DFT results

## ThMnGe (P4/nmm, no. 129)
r2SCAN results
density: 9.21 g/cm³
energy above competing phases: 33 meV/atom
cohesive energy: 4.92 eV/atom
states at Fermi level: 0.32 per eV per atom

## HfO2: monoclinic HfO2 with 2 Al added, and 2 Hf and 1 O removed, structure 0baa41
PBEsol results
energy from the start: -0.68 eV

## K2SiP2 (Ibam, no. 72)
r2SCAN+rVV10 results
magnetic moment: 0.00 μB/atom

## CdS on GaAs at +2.5% strain, anion first, with Ga–Se pairs
PBEsol results
size of the barrier's strain: 0.386 %